{"formula": "ordered TiNiGe0.5Si0.5", "sg": "R3m, rhombohedral", "xc": "WC", "average volume per atom [A^3/atom]": 14.4}
{"formula": "ordered InSe0.75S0.25", "sg": "R3m, rhombohedral", "case": "under biaxial strain of +1% in the (0001) plane", "xc": "r2SCAN+D3(BJ)", "length of lattice vector a [Å]": 4.025, "c-axis lattice parameter [Å]": 49.75, "mass density [g/cm³]": 5.197, "mean nearest-neighbor separation [Å]": 2.623, "distance from sulfur to the closest atom in its first coordination shell [Å]": 2.561, "longest S bond length in the first coordination shell [Å]": 2.561}
{"formula": "Sc2YGaN4", "sg": "R3m", "xc": "PET-OMat-S (machine-learned potential)", "bulk modulus B [GPa]": 179}
{"formula": "Mg2BeZn3Te6", "sg": "P3m1, trigonal", "xc": "DFT-HSE06", "theoretical electronic band gap [eV]": 2.46}
{"formula": "KLi2SeCl", "sg": "I4mm", "xc": "PET-OMAD-S (machine-learned potential)", "remark": "without LO-TO splitting", "top zone-centre optical mode [1/cm]": 416}
{"formula": "D1a MoNi4", "case": "+3% equibiaxial strain in (001), other strain components zero", "xc": "DFT-r2SCAN", "lowest ω_opt(Γ) (< 0 if imaginary) [1/cm]": 181.8}
{"formula": "SrOBr", "sg": "C2/m", "xc": "r2SCAN+D3(BJ)", "remark": "doubtful", "directional harmonic mean hole mass ⟨1/mh*⟩⁻¹ [m0]": 5.983}
{"formula": "GaAl2N3", "sg": "Immm, orthorhombic", "case": "under biaxial strain of -1.5% in the (010) plane", "xc": "PBEsol on HSE06 bands + SOC", "electron mobility averaged over all directions at 300 K [cm2/V·s]": 480.4, "average electron mobility in the strained plane at 300 K [cm2/V·s]": 434.7, "electron mobility μ⊥ (perpendicular to the strained plane, T = 300 K) [cm2/V·s]": 571.6, "direction-averaged hole drift mobility at 300 K [cm2/V·s]": 134.9, "average μh in the strain plane at 300 K [cm2/V·s]": 168.9, "out-of-plane hole mobility at 300 K (normal to the strain plane) [cm2/V·s]": 66.95}